compound  space group  system  method  density of states within about 0.4 eV of the Fermi level [states/eV per atom]
CaLa3Se4  Cmmm  neutral Se interstitial, 32-atom cell  r2SCAN+D3(BJ)-ATM+SOC  0.433
hexagonal TiS  P63/mmc, hexagonal  Sn_Ti, sublattice concentration 1/18  MS-PBEl  0.635
hexagonal HfMo2N3  P6322, hexagonal  neutral V_Mo (site 2 of 2), periodic cell with 36 atoms  PBEsol  0.376
TaW2SnS8  -  P_S (next to 3 W) in a sheet, sublattice concentration 1/32  r2SCAN+SOC  0.281